Computed values

| Formula | System | Method | Remark | Energy of the segregated solute minus that of the solute on a substitutional site in bulk NiAl [eV] |
|---|---|---|---|---|
| sulfur substituting for aluminum at the Σ7 (321)[-111] symmetric tilt grain boundary in CsCl-type NiAl | substituting on the most compressed Al site, one solute atom per 0.92 nm² | r²SCAN | not checked against measurements | -1.12 |